Calculated properties

Calculations on one impact of a neutral 50 eV Ar atom on hydroxylated monoclinic HfO2(001), with 7.6 bridging OH per nm², after adding 7.6 HF per nm² (incident along the normal, aimed at a point 0.1 Å from the highest Hf atom, on a line that passes 0.70 Å from F at the top and 1.99 Å from H at the top, slab at 0 K, at the moment of the greatest force on the projectile) with r2SCAN+rVV10 on r2SCAN geometries (remark: not checked against measurements; one trajectory, not a mean) yield a potential energy (relative to the slab at rest and the projectile far away) of 13.76 eV.

With HSE06, we obtain for a hafnium substitutional on gallium neighboring an iron substitutional on gallium (Hf_{Ga}–Fe_{Ga}) in monoclinic gallia (charge +1, spin 5/2, on the Ga site with 6 O at a mean 2.00 Å and the Ga site with 6 O at a mean 2.00 Å, about C1 symmetry, nucleus: O with 2 Ga at 1.84 to 1.95 Å and 1 Fe at 1.92 Å, 1.92 Å from the atom with the most spin) an isotropic ¹⁷O hyperfine coupling a of -14.0 MHz, an axial ¹⁷O hyperfine coupling b (A∥ = a + 2b) of -2.65 MHz, a quadrupole coupling eQVzz/h of ¹⁷O of 4.18 MHz, a field-gradient asymmetry η of 0.76, a net spin on the atom (in its Voronoi cell) of 0.158 electrons and a net s spin on the atom (in its PAW sphere) of 0.009 electrons.

With HSE06, we obtain for Ta on Hf's site near the interface of amorphous HfO2 on amorphous SiO2 (0.1 Å into the amorphous HfO2 from interface 2, at a site bonded to 7 O) (remark: one site in one model; the glass itself may hold the carrier; includes a wider rearrangement of the stack; not converged with the cell's size; this method missed its lab check) a transition level above valence band of amorphous HfO2 (-1/-3) of 4.75 eV, a transition level below conduction band of amorphous HfO2 (-1/-3) of 0.81 eV, a transition level above valence band of amorphous SiO2 (-1/-3) of 5.21 eV, a transition level below conduction band of amorphous SiO2 (-1/-3) of 2.26 eV, a transition level above valence band of amorphous HfO2 (-3/-4) of 5.50 eV and a transition level below conduction band of amorphous HfO2 (-3/-4) of 0.05 eV.

Calculations on the dissociation of adsorbed SiFI2 into adsorbed SiFI and I on the Co/Si-terminated CoSi2(110) surface with optB88-vdW//rev-vdW-DF2 (remark: the same calculation in rev-vdW-DF2 missed its lab check) yield an activation barrier from the adsorbed reactant of 0.11 eV.

With ωB97X-D3(BJ), we obtain for the pre-reactive complex for gas-phase ligand exchange between SiH2ClCH3 and Al(CH3)3 to form SiH2(CH3)2 and Al(CH3)2Cl (singlet) a Si-Cl distance (bond that the reaction breaks) of 2.10 Å, a Si-Cl Mayer bond order (bond that the reaction breaks) of 0.97, a Al-C distance (bond that the reaction breaks) of 1.97 Å, a Al-C Mayer bond order (bond that the reaction breaks) of 1.03, a Si-C distance (bond that the reaction forms) of 3.66 Å and a Si-C Mayer bond order (bond that the reaction forms) of 0.00.

Calculations on a strontium substitutional on hafnium neighboring a strontium substitutional on hafnium (Sr_{Hf}–Sr_{Hf}) in hafnium zirconate (Pc) (polar orthorhombic phase, Hf and Zr in alternate (001) planes, charge -1, spin 1/2, about C1 symmetry, nucleus: Zr with 7 O at 2.02 to 2.29 Å, 3.99 Å from the atom with the most spin) with HSE06 (remark: this charge is never the stable one; the isotropic part lacks core polarization) yield an axial ⁹¹Zr hyperfine coupling b (A∥ = a + 2b) of -5.81 MHz.

Calculations on an O atom (bonded to 3 In and 1 Zn; 2.97 Å from the defect) at an O vacancy (charge 0; the missing O was bonded to 2 In, 1 Ga and 1 Zn; nearest metals Ga at 1.5 Å, In at 2.1 Å, In at 2.6 Å, Zn at 2.9 Å and Zn at 3.0 Å) in amorphous multicomponent oxide with In, Ga and Zn cations in a mole ratio of 3:2:1 with HSE06 on r2SCAN geometries (remark: such values missed their lab check; a learned potential made the glass) yield a quadrupole coupling C_Q of ¹⁷O of -3.93 MHz.

With BEEF-vdW on rev-vdW-DF2 geometries, we obtain for an ordered monolayer of the amine C12H27N (R-NH2 → RNH2*, R = dodecyl) on clean Ta(110) single-crystal surface (4.35 molecules per nm², 1 per cell) (remark: this kind of calculation missed its lab check; such changes were mostly too negative) a change in work function on coating of -2.81 eV.

With RPBE at r2SCAN's lattice, we obtain for Mn on Ga's site next to Si on Ga's site in wurtzite GaN (P63mc) (charge +1, Cs symmetry, local vibrational mode: the 3rd highest of 8) (remark: may lie within the host's longitudinal optical band) a harmonic wavenumber of 769 cm-1.

With r²SCAN, we obtain for a Ga atom (bonded to 4 O; 3.21 Å from the defect) at an O vacancy holding two H (charge +2; as one H on metal and a hydroxyl; the missing O was bonded to 1 In, 1 Ga and 1 Zn; nearest metals Ga at 2.0 Å, In at 2.2 Å, Zn at 2.2 Å, Ga at 3.2 Å and Ga at 3.8 Å) in amorphous multicomponent oxide with In, Ga and Zn cations in a mole ratio of 1:4:1 (remark: such values missed their lab check; a learned potential made the glass) a quadrupole coupling C_Q of ⁷¹Ga of 19.0 MHz and a field-gradient asymmetry η of 0.22.

With ωB97X-D3(BJ), we obtain for the gas-phase protolysis MoCp2Cl2 + N2H4 → Mo(NH2NH)Cp2Cl + HCl a transition-state entropy at 298 K and 1 bar (relative to the separated reactants, singlet path, step 1 of 2) of -180.5 J/(mol K) and a zero-point contribution to the transition-state enthalpy (relative to the separated reactants, singlet path, step 1 of 2) of 6.2 kJ/mol.

Calculations on wurtzite-structure Zn0.67Mg0.33O with 4.17% cation-site occupancy by indium and 2.08% charge-compensating metal-site vacancies (stress-free, one quasi-random Zn29Mg16In2O48 cell, uniform polarization reversal through the layered hexagonal structure) with HSE06 on r2SCAN+rVV10 geometries yield a computed band gap (at the transition state) of 3.15 eV.

Calculations on the band of the symmetric W-F stretch of F bonded to Ru and W (one mode per cell) at the reacting site before the step WF5* → WF4* + F* (earlier: WF6 dissociates at its bond to F) on bare Ru(0001) (1.0 nm² cell) with PBEsol (remark: such values missed their lab check in r2SCAN+rVV10) yield a harmonic wavenumber of 523 cm-1.

With HSE06 on r2SCAN geometries, we obtain for an In atom (bonded to 5 O; 3.55 Å from the defect) at interstitial H (charge -1; as a hydroxyl; nearest metals Zn at 2.4 Å, In at 2.8 Å, In at 2.9 Å, In at 3.0 Å and In at 3.1 Å) in amorphous indium-zinc oxide (2:1 In:Zn) (remark: such values missed their lab check, which had only other elements; a learned potential made the glass; metals trap two of the electrons, and in HSE06 such forms are almost never as stable as charge +1) a quadrupole coupling C_Q of ¹¹⁵In of 338 MHz.

Calculations on a Cl atom (bonded to Nb; Cl-Nb 2.27 Å) of intact adsorbed NbCl5 on (101) surface of α-cristobalite SiO2 bearing 2.4 trimethylsiloxy and 2.4 OH groups per square nanometer (coverage 0.61 per nm²) with HSE06 ΔSCF on r2SCAN+rVV10 geometries (remark: not checked against measurements; one of several forms of this termination) yield a core-level Cl 2p3/2 binding-energy shift (relative to Cl bonded to Nb in gaseous NbCl5, a mean over 5 such atoms) of -1.24 eV.

With PBEsol on HSE06 geometries, we obtain for an O vacancy (charge +1; spin moment 1 μB; 5.4 Å into the amorphous SiO2 from the interface at the C face (000-1) of 4H-SiC; nearest its centre are Si at 2.4 Å, O at 2.4 Å and O at 2.4 Å) in a stack of 4H-SiC substrate with its polar faces covered by nitrided SiO2 (remark: atoms' shifts narrowly missed their lab check; one small model of the interface; the carrier is trapped on other atoms nearby) an initial-state Si 2p binding-energy shift caused by the defect (one atom 4.0 Å from the defect's centre, the higher in value of 2 sorts there) of 0.84 eV, an initial-state O 1s binding-energy shift caused by the defect (one atom 4.0 Å from the defect's centre, the lower in value of 2 sorts there) of -0.53 eV, an initial-state O 1s binding-energy shift caused by the defect (one atom 4.0 Å from the defect's centre, the higher in value of 2 sorts there) of 0.25 eV and an initial-state O 1s binding-energy shift caused by the defect (one atom 4.2 Å from the defect's centre) of 2.60 eV.